DFT results

[r²SCAN+U+rVV10] Cu2PoO4(110) in No. 88: ionization energy = 5.40 eV
[revTPSS] La-Ir compound LaIr3 in No. 166: net moment = 0.00 μB/atom